Simulation summary

crystal & system & theory & remark & stable charge state at E$_{F}$ = VBM of β-Ga$_{2}$O$_{3}$ [e] & lowest-formation-energy charge state, E$_{F}$ at CBM of β-Ga$_{2}$O$_{3}$ [e] \\
\hline
oxygen vacancy near the a-Al$_{2}$O$_{3}$/β-Ga$_{2}$O$_{3}$($\bar{2}$01) interface & 3.4 Å deep in the a-Al$_{2}$O$_{3}$ layer measured from interface 1, bonded to 3 Al & hybrid DFT (HSE06) & one site in one model; shallow levels aren't counted; a lower structure may be missing & 2 & 0.00 \\
interstitial H near the β-Ga$_{2}$O$_{3}$($\bar{2}$01)/a-SiO$_{2}$ interface & depth of 1.5 Å in amorphous SiO$_{2}$ from interface 2, 1 O neighbor(s) in charge state +1, 1 Ga neighbor(s) in charge state -1 & hybrid DFT (HSE06) & one site in one model; shallow levels aren't counted & 1 & -1 \\